We ran OFR2 on ScAgZnAl in F-43m (under biaxial strain of +3% in the (001) plane, other dimensions fixed) and found that its average vF is 7.808 10⁵ m/s, its strain energy is 17.77 meV atom⁻¹ and its mean biaxial stress (tension positive) is 5.451 GPa. When Li3Ga in Fm-3m (-3.6% biaxial strain parallel to (110)) is calculated with r²SCAN, the theoretical density is 2.509 g/cm3, the average nearest-neighbor distance is 2.644 Å, the shortest Ga–neighbor distance in the first coordination shell is 2.650 Å, the maximum first-shell Ga–neighbour separation r_max is 2.732 Å and the strain perpendicular to the (110) plane is 1.269 %. We ran HSE on Ga3B2NAs4 in R3m and found that its density of states within about 0.2 eV of the Fermi energy is 0.036 states/eV per atom. When CoNi5 in P4/mmm is calculated with WC, the density of states within about 0.2 eV of the Fermi energy is 1.387 states/eV per atom, the DOS spin polarization near EF is -75.53 % and the maximum atom-resolved spin moment is 1.735 μ_B.